Calculated properties

Zr4SnS10 (#12)
functional: DFT-LDA
hole effective mass (harmonic mean over directions): 0.847 mₑ

Ni2AuAl5 (#3)
functional: DFT (r2SCAN)
average volume per atom: 13.9 A^3/atom

cyclododecasulfur (S)
functional: HSE06+D3(BJ)
calculated band gap E_g: 3.17 eV
observed: S (Fddd): band gap 2.5 eV

CdTl4P4Se (R3m), +3.6% uniaxial strain along [1-100]
functional: DFT (PBEsol)
strain energy E_s: 6.832 meV atom⁻¹
uniaxial stress σ (positive in tension): 2.264 GPa

Ca2ZnWO6 (Fm-3m)
functional: DFT (PBEsol)
G_H: 51.94 GPa
aggregate Young's modulus Y (VRH): 140.4 GPa
elastic stiffness constant C11: 254.1 GPa
elastic stiffness constant C12: 109.3 GPa
elastic stiffness constant C44: 41.48 GPa

ordered In0.25Ga0.75P0.5Sb0.5 (#35)
functional: DFT (r2SCAN)
average volume per atom: 25.7 A^3/atom

Cu2TiS3 (#9)
functional: DFT (PBEsol)
calculated band gap E_g: 0.49 eV

Sn3Hg3Se2Te4 (#12), ordered C2/m structure with 33% unlike-atom pairs
functional: vdW-DF-C09
calculated band gap E_g: 0.00 eV

HfZrSiO6 (#107)
functional: hybrid DFT (HSE06)
calculated direct gap E_g,dir: 2.606 eV

Y2Cu2O5 (#84)
functional: DFT (PBEsol)
remark: without LO-TO splitting
top zone-centre optical mode: 597 cm⁻¹

CeNF (#166), [1-100], [0001] shear strain component = +5.4%
functional: revM06
calculated direct gap E_g,dir: 4.359 eV

ordered MnP0.25Sb0.625As0.125 (#8)
functional: hybrid DFT (HSE06)
magnetic moment per atom: 1.57 μ_B/atom

PtNi2Cu3 (#38)
functional: DFT (r2SCAN)
average volume per atom: 11.9 A^3/atom

Ni7Zn3 (C2/m)
functional: BEEF-vdW
magnetic moment per atom: 0.18 μ_B/atom

C15 ScNi2, -2% axial strain in the [001] direction
functional: hybrid DFT (HSE06)
calculated band gap E_g: 0.00 eV

HgSb2SeSCl2 (#8), -1% isotropic strain within the (100) plane
functional: DD-RSH-CAM
remark: doubtful: the step to a band edge, which was taken from another method's bands, may not hold here
calculated band gap E_g: 1.76 eV

Fe5Ni6Ge (#12)
functional: MACE-MPA-0 (machine-learned potential)
ΔH_f: -0.09 eV atom⁻¹

NbSi7C8 (#156)
functional: hybrid DFT (HSE06)
mean density of states in a window of roughly ±0.4 eV centred on E_F: 0.095 states/eV per atom

TiRhAgSn (#216)
functional: DFT (r2SCAN)
length of lattice vector a: 6.447 Å
mass density: 9.354 g/cm³
average nearest-neighbour interatomic distance: 2.792 Å

PtPd3Ge4 (#6)
functional: SevenNet-l3i5 (machine-learned potential)
bulk modulus K: 115 GPa

Hf3PtS8 (#164)
functional: r2SCAN+D3(BJ)
electron effective mass: 0.61 mₑ

CuAlSTe (#1)
functional: B1WC
remark: doubtful: it includes the strain energy of another functional's geometry
total-energy difference E − E(ordered I212121): 45.08 meV atom⁻¹

Hf3CrN4 (#166)
functional: hybrid DFT (HSE06)
calculated band gap E_g: 0.00 eV

Cd2Zn2Hg2S3Se3 (#1)
functional: vdW-DF-cx
calculated band gap E_g: 0.46 eV